compound, symmetry, functional, result
tetragonal Be1 Se2 Zn1, P-4m2, r²SCAN, ab-plane effective electron mass 0.20 mₑ; electron effective mass along [001] 0.59 mₑ
monoclinic Br2 Cl2 Zr1, P2/c, r²SCAN+rVV10, me* (6° from [001]) 3.5 mₑ; electron effective mass along [010] 4.6 mₑ; CB effective mass me* at 6° from the a* direction 9.2 mₑ
orthorhombic Ga1 Nb3 O9, Pmc2_1, r²SCAN, electron effective mass along [010] 0.62 mₑ; electron m* (∥ a) 2.9 mₑ; electron effective mass along [001] 15 mₑ
triclinic At1 F1 Hg1, P-1, r²SCAN+rVV10, CB effective mass me* at 18° from the a* direction 0.12 mₑ; electron effective mass at 5° from the b axis 0.29 mₑ; me* (19° from [001]) 0.32 mₑ
orthorhombic Ag1 Ca1 S4 Ta1, Cmcm, r²SCAN+rVV10, electron effective mass along [001] 0.91 mₑ; electron effective mass along [010] 1.7 mₑ; electron m* (∥ a) 7.6 mₑ
NaCaScCl6, P-31c, r²SCAN+rVV10, ab-plane effective electron mass 7.5 mₑ
monoclinic Ba1 Be1 O4 Ti1, Cm, r²SCAN, me* (17° from [001]) 1.5 mₑ; CB effective mass me* at 17° from the a* direction 2.1 mₑ; electron effective mass along [010] 2.8 mₑ
orthorhombic La1 N5 Si3, P2_12_12_1, r²SCAN, electron m* (∥ a) 2.5 mₑ; electron effective mass along [010] 3.5 mₑ; electron effective mass along [001] 8.2 mₑ
tetragonal Cs1 Mg4 P2 Sb1, P4/mmm, r²SCAN+rVV10, ab-plane effective electron mass 0.35 mₑ; electron effective mass along [001] 0.38 mₑ
monoclinic Cs1 P1 Se4 Sr1, P2_1/m, r²SCAN+rVV10, electron effective mass along [010] 0.47 mₑ; electron m* at 4° relative to the a–b plane normal 0.71 mₑ; me* at 4° from a 1.1 mₑ
tetragonal ordered Ba0.5Sr0.5BrF, P4mm, r²SCAN, ab-plane effective electron mass 0.44 mₑ; electron effective mass along [001] 1.2 mₑ
triclinic C12H18Cl2N2PdS, P-1, r²SCAN+rVV10, me* at 19° from a 6.8 mₑ; effective electron mass at 19° to the [110] direction 9.1 mₑ
orthorhombic Cs1 Cu1 Te2 Zn1, Cmme, r²SCAN+rVV10, electron effective mass along [001] 0.25 mₑ; electron m* (∥ a) 0.29 mₑ; electron effective mass along [010] 36 mₑ
NiPa2O6, Pnnm, r²SCAN+U, electron effective mass along [001] 34 mₑ; electron m* (∥ a) 40 mₑ
monoclinic F8 Pb1 Sr2, Cm, r²SCAN, me* (6° from [001]) 0.80 mₑ; CB effective mass me* at 6° from the a* direction 1.0 mₑ; electron effective mass along [010] 1.5 mₑ
monoclinic Cs2 F5 Lu1, C2/m, r²SCAN, electron m* at 10° relative to the a–b plane normal 0.46 mₑ; electron effective mass along [010] 0.47 mₑ; me* at 10° from a 0.50 mₑ
rhombohedral Al1 In2 Mo1 O6, R3, r²SCAN+U, ab-plane effective electron mass 0.34 mₑ; electron effective mass along [001] 0.35 mₑ
TlCeAlS4, P21/m, r²SCAN+rVV10, electron m* (∥ a) 17 mₑ; electron effective mass along [010] 34 mₑ
monoclinic La4 Mn5 O22 Si4, C2/m, r²SCAN+U, electron effective mass along [010] 4.0 mₑ
trigonal Ba3 Lu2 O9 W1, P-3m1, r²SCAN, ab-plane effective electron mass 1.0 mₑ; electron effective mass along [001] 1.6 mₑ
BaZn2F6, P-31m, r²SCAN, ab-plane effective electron mass 0.52 mₑ; electron effective mass along [001] 0.57 mₑ
tetragonal ordered Sr0.5Ca0.5GeN2, I-4, r²SCAN, ab-plane effective electron mass 0.34 mₑ; electron effective mass along [001] 0.30 mₑ
triclinic C16H14N2NiO5, P-1, r²SCAN+rVV10, me* at 2° from a 1.8 mₑ; electron m* at 11° relative to the a–b plane normal 23 mₑ
triclinic C15H15F3N2O2S, P-1, r²SCAN+rVV10, effective electron mass at 18° to the [1−10] direction 3.3 mₑ; effective electron mass at 8° to the [110] direction 4.9 mₑ; electron m* at 10° relative to the a–b plane normal 15 mₑ
monoclinic C12H10Co2O11S2, C2/c, r²SCAN+rVV10, me* at 5° from a 2.5 mₑ; electron effective mass along [010] 8.6 mₑ; electron m* at 5° relative to the a–b plane normal 49 mₑ
monoclinic Ag1 Be2 F6 K1, C2/c, r²SCAN, electron effective mass along [001] 0.76 mₑ; electron effective mass along [010] 0.94 mₑ; electron m* (∥ a) 0.97 mₑ
RbTl2MoBr8, P2/m, r²SCAN+U+rVV10, electron m* (∥ a) 1.5 mₑ; electron effective mass along [010] 2.0 mₑ; conduction-band effective mass normal to the (001) plane 2.2 mₑ
orthorhombic Cs1 Cu1 F6 Sr1, Imma, r²SCAN, electron m* (∥ a) 1.7 mₑ
orthorhombic C2H5O5P, P2_12_12_1, r²SCAN+rVV10, electron effective mass along [001] 4.5 mₑ; electron m* (∥ a) 12 mₑ; electron effective mass along [010] 26 mₑ
monoclinic Cs1 Ga1 Sb2, C2/c, r²SCAN+rVV10, electron m* at 6° relative to the a–b plane normal 0.31 mₑ; me* at 6° from a 0.40 mₑ; electron effective mass along [010] 0.76 mₑ
C23H22O5, P1, r²SCAN+rVV10, electron m* (∥ a) 2.5 mₑ; effective electron mass at 6° to the [01−1] direction 18 mₑ
CrVO4-type aluminum orthophosphate, -, r²SCAN, electron m* (∥ a) 0.42 mₑ; electron effective mass along [010] 0.48 mₑ; electron effective mass along [001] 0.48 mₑ